r2SCAN+rVV10 shifted to the HSE06 gap gives Ba₂LaMnSe₅ [Cmc2₁, No. 36] a refractive index along the a axis at 589 nm of 2.30, a refractive index along the b axis at 589 nm of 1.85 and a refractive index n in the crystallographic c direction at λ = 589 nm of 1.95. HSE06 + spin-orbit coupling predicts that Ag6SiO4(SO4) [I41/amd] has an average electron effective mass of 0.64 mₑ. hybrid DFT (HSE06) gives SrAcCuO₄ [Cmcm, No. 63] a max abs(m) in Cu atomic spheres of 0.97 μ_B and a max abs(m) in O atomic spheres of 0.21 μ_B. DFT (r2SCAN) gives AcH₃F₆ [R3m, No. 160] a pressure derivative of the band gap of 77.3 meV/GPa, a calculated band-gap deformation potential dE_g/d ln V of -4.16 eV, a calculated dE_g^dir/d ln V of -4.16 eV and a K of 53.8 GPa. DFT (r2SCAN) predicts that SrMnTa₂N₄ [Cmcm, No. 63] has a mean atoms-in-molecules (AIM) charge on Sr of 1.45 e, a mean atoms-in-molecules (AIM) charge on Mn of 1.07 e, a mean atoms-in-molecules (AIM) charge on Ta of 2.20 e and a mean atoms-in-molecules (AIM) charge on N of -1.73 e. r2SCAN+rVV10 predicts that Ba6PtS5 [C2/m] has a VB1–VB2 splitting of 0.00 eV. r2SCAN+rVV10 predicts that Sc2HI3 [C2/m] has an E_form of -1.14 eV/atom. DFT (r2SCAN) predicts that MgTi₄GaN₂ [P6̄m2, No. 187] has a R(450 nm) of 47 %, a R(550 nm) of 51 %, a R(633 nm) of 50 % and a R(650 nm) of 50 %. DFT (r2SCAN) gives CdPaF₆ [Fm3̄m, No. 225] an energy above the convex hull of 75 meV/atom, a cohesive energy Ec of 5.05 eV/atom, a calculated density of 4.39 g cm⁻³ and a SOC-corrected formation energy of -3.462 eV/atom. r2SCAN+rVV10 shifted to the HSE06 gap predicts that Tl₂OsBr₂Cl₄ [C2/m, No. 12] has a n(0) of 2.27, a high-frequency relative permittivity of 5.14, a 589 nm refractive index of 2.38, a double refraction at long wavelengths of 0.107, a birefringence value (Δn) at λ = 589 nm of 0.152 and a photon energy hν at the 1 per micron onset of direct absorption of 1.46 eV. DFT (r2SCAN) gives NaSb(SO4)2 [C2/m] a principal component of the electric field gradient at the sodium site of -1.10 ×10²¹ V/m², a quadrupole asymmetry parameter for sodium of 0.38, a Na NQCC (absolute value) of 2.76 MHz, a highest-frequency Na NQR line of 1.41 MHz, a principal component of the electric field gradient at the antimony site of 2.44 ×10²¹ V/m² and a quadrupole asymmetry parameter for antimony of 0.28. DFT (r2SCAN) gives Cu₄ZnS₄ [I4̄2m, No. 121] an unscreened plasma frequency of 4.11 eV, a Fermi-surface rms average of vF of 4.48 ×10⁵ m/s, a ρ·λ of 14.0 ×10⁻¹⁶ Ω m², a min. plasma freq. of 4.08 eV, an ωp,max of 4.13 eV and a product of resistivity and electron mean free path along the most favourable axis of 13.8 ×10⁻¹⁶ Ω m². hybrid DFT (HSE06) predicts that Co₂NiSi₂ [Pmma, No. 51] has a calculated electronic band gap of 0.00 eV. DFT (r2SCAN) predicts that Pd7AlP2Te2 [I4/mmm] has an E_form of -0.51 eV/atom. DFT (r2SCAN) predicts that Sr2Pd4PtGe3 [P-4m2] has a Sr 4d PDOS at EF (states/eV/Sr atom) of 0.42, a Pd 4d PDOS at EF (states/eV/Pd atom) of 0.37, a Pt 5d PDOS at EF (states/eV/Pt atom) of 0.69, a Ge 4s PDOS at EF (states/eV/Ge atom) of 0.062 and a Ge 4p PDOS at EF (states/eV/Ge atom) of 0.64. r2SCAN shifted to the HSE06 gap gives ordered Cs₁.₅Rb₀.₅HgSn [Pm, No. 6] a n(0) of 3.31, a high-frequency relative permittivity of 11.0, a 589 nm refractive index of 3.68, a double refraction at long wavelengths of 0.820, a birefringence value (Δn) at λ = 589 nm of 1.805 and a photon energy hν at the 1 per micron onset of direct absorption of 0.74 eV. r2SCAN+U predicts that Pu₂HCl₃ [C2/m, No. 12] has a principal component of the electric field gradient at the hydrogen site of 0.07 ×10²¹ V/m², a quadrupole asymmetry parameter for hydrogen of 0.77, a H NQCC (absolute value) of 0.0047 MHz and a highest-frequency H NQR line of 0.0044 MHz. r2SCAN+rVV10 shifted to the HSE06 gap predicts that SrU₂S₆ [P3̄1m, No. 162] has a calculated optical absorption onset relative to Eg of 0.50 eV, a photon energy hν at the 10 per micron onset of direct absorption of 3.16 eV, a direct contribution to the absorption coefficient at 589 nm of 0.00 per μm and an ideal solar cell efficiency for a 0.5 μm thick absorber with direct absorption only of 6.9 %. DFT (r2SCAN) gives Mg14FeZn [P-6m2] a Mg–Mg nearest-neighbor distance of 3.01 Å, a NN Mg–Fe separation of 3.03 Å and a NN Mg–Zn separation of 3.04 Å. r2SCAN+rVV10 predicts that C₁₅H₁₇FN₂O₂ [P1̄, No. 2] has an energy above the convex hull of 220 meV/atom, a cohesive energy Ec of 4.84 eV/atom and a calculated density of 1.41 g cm⁻³. DFT (r2SCAN) predicts that K₂NaH₂Cl [P4/mmm, No. 123] has a VB1–VB2 splitting of 1.90 eV. r2SCAN+U gives Ba4YMn3O12 [R-3m] a Pugh ratio (K/G) of 2.46, a longitudinal acoustic velocity of 5.54 km s⁻¹, a vt of 2.84 km s⁻¹, a vm of 3.18 km s⁻¹, a θD of 394 K and a minimal lattice thermal conductivity (k_min) of 1.1 W/m-K. DFT (r2SCAN) gives CsNaU₂O₇ [P4/mmm, No. 123] a Na NQCC (absolute value) of 0.444 MHz, a highest-frequency Na NQR line of 0.222 MHz, a principal component of the electric field gradient at the uranium site of 30.1 ×10²¹ V/m² and a quadrupole asymmetry parameter for uranium of 0.00. DFT (r2SCAN) gives Ag₂IrF₈ [C2/m, No. 12] a mean Ag spin magnetic moment including the spin polarization it induces of 0.60 μ_B and a mean Ir spin magnetic moment including the spin polarization it induces of 1.78 μ_B.